Q: What does WC give for La_Ba in Ba₃NiO₄ (R3̄c, no. 167) (1 in 12) (remark: doubtful: it includes the strain energy of another functional's geometry)?
A: The ΔE_sub is -1.3 eV.

Task: estimate the DFT (PBEsol) result for Nb_Zr (6-fold site) in Zr₃AlN₂ (P6₃/mmc, no. 194) (1 in 24).
Answer: ΔE_sub 1.4 eV

Q: What does HSE06 hybrid DFT give for As_Bi in K₄ZnBi₂ (C222₁, no. 20) (1 in 8) (remark: doubtful: it includes the strain energy of another functional's geometry)?
A: The ΔE_sub is -0.2 eV.

Task: estimate the PET-OMat-S+D3(BJ) (machine-learned potential) result for Pb_In (6-fold site) in inverse spinel MgIn₂O₄ (Imma, no. 74) (1 in 8).
Answer: ΔE_sub 2.5 eV

Task: estimate the rev-vdW-DF2 result for S substituting for Se (next to 1 Hf and 2 Sn) in Hf2ZrSn2Se10 (P-1) (1 in 20) (remark: doubtful: it includes the strain energy of another functional's geometry).
Answer: ΔE_sub -0.3 eV

Task: estimate the WC result for F_O (next to 1 H and 1 P) in ferroelectric RbH₂PO₄ (1 in 16) (remark: doubtful: it includes the strain energy of another functional's geometry).
Answer: ΔE_sub 3.0 eV

Task: estimate the r2SCAN meta-GGA result for In_Zn (site 1 of 2) in CrZn₆ (I4/mmm, no. 139) (1 in 24).
Answer: ΔE_sub 0.2 eV

Q: What does r2SCAN+SOC give for Mo substituting for Ta (site 2 of 4) in Ta4Nb4AsP7 (Cm) (1 in 8) (remark: doubtful: it includes the strain energy of another functional's geometry)?
A: The ΔE_sub is 0.8 eV.

Task: estimate the r2SCAN meta-GGA result for Ta_W in bcc W (1 in 32).
Answer: ΔE_sub -0.6 eV

Task: estimate the SevenNet-l3i5 (machine-learned potential) result for Nb_Al in Ti₃AlC (R3̄m, no. 166) (1 in 7).
Answer: ΔE_sub 1.7 eV

Task: estimate the PET-OMat-S (machine-learned potential) result for Co_Pt (site 3 of 5) in RuPt₁₂Pd₃ (P4/mmm, no. 123) (1 in 24).
Answer: ΔE_sub 0.0 eV

Q: What does MACE-MPA-0 (machine-learned potential) give for Ga_Nb in ferroelectric LiNbO₃ (R3c, no. 161) (1 in 8)?
A: The ΔE_sub is 7.1 eV.

Task: estimate the HSE06 hybrid DFT result for Cu substituting for V in tetragonal LaVO4 (I41/amd) (1 in 6).
Answer: ΔE_sub 12.8 eV

Task: estimate the rev-vdW-DF2 result for Al_In in SrNi₄In₂ (I4/mcm, no. 140) (1 in 8) (remark: doubtful: it includes the strain energy of another functional's geometry).
Answer: ΔE_sub -0.7 eV

Task: estimate the r2SCAN+rVV10 result for Ga substituting for W in ZnWO4 (P2/c) (1 in 4).
Answer: ΔE_sub 8.0 eV

Task: estimate the DFT (PBEsol) result for As_Se (site 2 of 5) in Cd₅ZnSe₅Te (P1, no. 1) (1 in 10).
Answer: ΔE_sub 1.9 eV